We ran r2SCAN on Y2Ni12As7(0001) surface (P-6, hexagonal) (terminated by YNi6As4 over YNi6As3 and, on the other side, terminated by YNi6As3 over YNi6As4) and found that its surface energy γ̄ (mean of top and bottom surfaces) is 1.36 J m-2 and its half the trace of the mean surface stress tensor (tensile positive) is 1.6 N/m. We ran r2SCAN on Hf2Al(110) surface (I4/mcm, tetragonal) (terminated by 2 Hf over Hf and, on the other side, terminated by Hf over 2 Al) and found that its surface energy γ̄ (mean of top and bottom surfaces) is 2.14 J m-2 and its half the trace of the mean surface stress tensor (tensile positive) is 0.5 N/m. When BeCdGe2P4(101) surface (I-4, tetragonal) (terminated by a half-occupied layer of Cd over P) is calculated with r2SCAN, the surface energy γ̄ (mean of top and bottom surfaces) is 0.99 J m-2 and the half the trace of the mean surface stress tensor (tensile positive) is 0.8 N/m. We ran r2SCAN on Ba3Mn2WO9(10-11) surface (P-3m1, trigonal) (terminated by MnO2 over BaO and, on the other side, terminated by BaO over MnO2) and found that its surface energy γ̄ (mean of top and bottom surfaces) is 1.07 J m-2 and its half the trace of the mean surface stress tensor (tensile positive) is -0.2 N/m. We ran r2SCAN on Rh3IrGe4(011) surface (Pm, monoclinic) (terminated by 2 Ge over 2 Rh and, on the other side, terminated by 2 Ge over RhIr) and found that its surface energy γ̄ (mean of top and bottom surfaces) is 1.37 J m-2 and its half the trace of the mean surface stress tensor (tensile positive) is 0.2 N/m. When the (100) face of Ru2Si3 (ruthenium sesquisilicide) (Pbcn, orthorhombic) (terminated by Si over Si and Ru and, on the other side, terminated by Si over 2 Ru) is calculated with r2SCAN, the surface energy γ̄ (mean of top and bottom surfaces) is 2.40 J m-2 and the half the trace of the mean surface stress tensor (tensile positive) is 2.4 N/m. We ran r2SCAN on tetragonal pentatungsten trisilicide(110) surface (terminated by 2 Si over 2 W and, on the other side, terminated by 2 W over Si) and found that its surface energy γ̄ (mean of top and bottom surfaces) is 2.44 J m-2 and its half the trace of the mean surface stress tensor (tensile positive) is 4.5 N/m. When the (0001) surface of TiPtGa (P63/mmc) (ending in PtGa over Ti and, on the other side, ending in Ti over PtGa) is calculated with r2SCAN, the surface energy γ̄ (mean of top and bottom surfaces) is 1.47 J m-2 and the half the trace of the mean surface stress tensor (tensile positive) is 1.6 N/m. We ran r2SCAN on the (0001) surface of Ta4AlC3 (P63/mmc) (ending in Ta over C and, on the other side, ending in Al over Ta) and found that its surface energy γ̄ (mean of top and bottom surfaces) is 2.38 J m-2 and its half the trace of the mean surface stress tensor (tensile positive) is 2.5 N/m. We ran r2SCAN on the (001) surface of DyNiSb2 (P4/nmm) (ending in Dy over Sb and, on the other side, ending in 2 Sb over Dy) and found that its surface energy γ̄ (mean of top and bottom surfaces) is 0.85 J m-2 and its half the trace of the mean surface stress tensor (tensile positive) is 1.0 N/m. When Zr3SnO8(211) surface (P-43m, cubic) (terminated by a half-occupied layer of O over O, ZrSnO (out of ZrSnO2) and 2 Zr and, on the other side, terminated by O (out of ZrSnO2) over O, a half-occupied layer of O and 2 Zr) is calculated with r2SCAN, the surface energy γ̄ (mean of top and bottom surfaces) is 1.30 J m-2, the energy of filled surface states above the top of the valence band is 0.76 eV, the depth of empty surface states below the conduction band minimum is 0.81 eV and the half the trace of the mean surface stress tensor (tensile positive) is 4.8 N/m. We ran r2SCAN on Sc2MgZn3(0001) surface (P-3m1, trigonal) (terminated by Mg over Zn and, on the other side, terminated by Zn over Sc) and found that its surface energy γ̄ (mean of top and bottom surfaces) is 1.37 J m-2 and its half the trace of the mean surface stress tensor (tensile positive) is 0.3 N/m. We ran r2SCAN+rVV10 on hexagonal mercuric oxide(11-20) surface (terminated by O over 2 Hg and, on the other side, terminated by HgO2 over 2 Hg) and found that its surface energy γ̄ (mean of top and bottom surfaces) is 0.54 J m-2, its energy of filled surface states above the top of the valence band is 0.18 eV and its half the trace of the mean surface stress tensor (tensile positive) is 0.1 N/m. We ran r2SCAN on epsilon-tricopper antimonide(010) surface (terminated by CuSb over 2 Cu and, on the other side, terminated by 2 Cu over CuSb) and found that its surface energy γ̄ (mean of top and bottom surfaces) is 0.43 J m-2 and its half the trace of the mean surface stress tensor (tensile positive) is 3.2 N/m. We ran r2SCAN on Fe2Al3Si(100) surface (Fd-3m, cubic) (terminated by a half-occupied layer of Al over Al) and found that its surface energy γ̄ (mean of top and bottom surfaces) is 1.78 J m-2 and its half the trace of the mean surface stress tensor (tensile positive) is 1.0 N/m. When Au2TiAl(100) surface (Fm-3m, cubic) (terminated by 2 Au over TiAl and, on the other side, terminated by TiAl over 2 Au) is calculated with r2SCAN, the surface energy γ̄ (mean of top and bottom surfaces) is 1.67 J m-2 and the half the trace of the mean surface stress tensor (tensile positive) is 1.8 N/m. We ran r2SCAN on WCo7(0001) surface (P-6m2, hexagonal) (terminated by WCo3 over 4 Co and, on the other side, terminated by 4 Co over WCo3) and found that its surface energy γ̄ (mean of top and bottom surfaces) is 2.35 J m-2 and its half the trace of the mean surface stress tensor (tensile positive) is 3.1 N/m. When Lu2Cr2C3(100) surface (C2/m, monoclinic) (terminated by Lu over Cr and, on the other side, terminated by C over Lu) is calculated with r2SCAN, the surface energy γ̄ (mean of top and bottom surfaces) is 2.31 J m-2 and the half the trace of the mean surface stress tensor (tensile positive) is 0.0 N/m. When IrPt3Si4(100) surface (Pm, monoclinic) (terminated by a half-occupied layer of Pt over Si) is calculated with r2SCAN, the surface energy γ̄ (mean of top and bottom surfaces) is 2.08 J m-2 and the half the trace of the mean surface stress tensor (tensile positive) is 2.5 N/m. When Zn2SnGeN4(001) surface (I-4, tetragonal) (terminated by Zn (out of ZnSn) over 2 N and, on the other side, terminated by Sn (out of ZnSn) over 2 N) is calculated with r2SCAN, the surface energy γ̄ (mean of top and bottom surfaces) is 2.72 J m-2 and the half the trace of the mean surface stress tensor (tensile positive) is 0.9 N/m. When Sn3Ge(101) surface (P-4m2, tetragonal) (terminated by a half-occupied layer of Sn over SnGe and, on the other side, terminated by a half-occupied layer of Sn over Sn and SnGe) is calculated with r2SCAN, the surface energy γ̄ (mean of top and bottom surfaces) is 0.77 J m-2 and the half the trace of the mean surface stress tensor (tensile positive) is 0.9 N/m. We ran r2SCAN on UPtGa5(100) surface (P4/mmm, tetragonal) (terminated by 3 Ga over UPtGa2 and, on the other side, terminated by UPtGa2 over 3 Ga) and found that its surface energy γ̄ (mean of top and bottom surfaces) is 1.17 J m-2 and its half the trace of the mean surface stress tensor (tensile positive) is 1.5 N/m. We ran r2SCAN on Sr2IrPd3Sn4(101) surface (P-4m2, tetragonal) (terminated by a half-occupied layer of Sr over PdSn and, on the other side, terminated by a half-occupied layer of Sr over IrSn) and found that its surface energy γ̄ (mean of top and bottom surfaces) is 0.96 J m-2 and its half the trace of the mean surface stress tensor (tensile positive) is 0.6 N/m. We ran r2SCAN on the (110) face of EuB6 (europium hexaboride) (Pm-3m, cubic) (terminated by EuB2 over 2 B and, on the other side, terminated by 2 B over 2 B) and found that its surface energy γ̄ (mean of top and bottom surfaces) is 2.63 J m-2 and its half the trace of the mean surface stress tensor (tensile positive) is 0.8 N/m. We ran r2SCAN on pyrochlore iridate Y2Ir2O7(110) surface (terminated by 2 O over YIr and, on the other side, terminated by YIrO3 over 2 O) and found that its surface energy γ̄ (mean of top and bottom surfaces) is 1.81 J m-2 and its half the trace of the mean surface stress tensor (tensile positive) is 0.8 N/m. When Sm2Zn6Ge3(11-21) surface (P-62m, hexagonal) (terminated by Zn over Ge and, on the other side, terminated by 4 Zn over Zn) is calculated with r2SCAN, the surface energy γ̄ (mean of top and bottom surfaces) is 1.01 J m-2 and the half the trace of the mean surface stress tensor (tensile positive) is 1.0 N/m. We ran r2SCAN on ZrWMo(101) surface (Imma, orthorhombic) (terminated by W2Mo over Zr and, on the other side, terminated by Zr over Mo) and found that its surface energy γ̄ (mean of top and bottom surfaces) is 3.05 J m-2 and its half the trace of the mean surface stress tensor (tensile positive) is 2.3 N/m. We ran r2SCAN on AlTi3N2 MAX phase(0001) surface (terminated by Ti over N and, on the other side, terminated by Al over Ti) and found that its surface energy γ̄ (mean of top and bottom surfaces) is 2.44 J m-2 and its half the trace of the mean surface stress tensor (tensile positive) is 1.2 N/m. When the (210) surface of luzonite-type In3GaAs4 (P-43m) (ending in half a plane of As over 2 In and, on the other side, ending in half a plane of As over As and InGa) is calculated with r2SCAN+rVV10, the surface energy γ̄ (mean of top and bottom surfaces) is 0.96 J m-2 and the half the trace of the mean surface stress tensor (tensile positive) is 1.3 N/m. When the (01-111) face of LiNbO2 (lithium niobite) (R3m, rhombohedral) (terminated by O over Nb and, on the other side, terminated by O over Li) is calculated with r2SCAN, the surface energy γ̄ (mean of top and bottom surfaces) is 1.85 J m-2 and the half the trace of the mean surface stress tensor (tensile positive) is 0.2 N/m. We ran r2SCAN on the (101) surface of MgHf2Zn3 (P4/mmm) (ending in Mg (out of MgZn) over HfZn and, on the other side, ending in Zn (out of MgZn) over HfZn) and found that its surface energy γ̄ (mean of top and bottom surfaces) is 1.72 J m-2 and its half the trace of the mean surface stress tensor (tensile positive) is 1.6 N/m. We ran r2SCAN on Ru7B3(10-11) surface (P63mc, hexagonal) (terminated by Ru over 3 Ru and, on the other side, terminated by B over 4 Ru) and found that its surface energy γ̄ (mean of top and bottom surfaces) is 2.93 J m-2 and its half the trace of the mean surface stress tensor (tensile positive) is 2.7 N/m.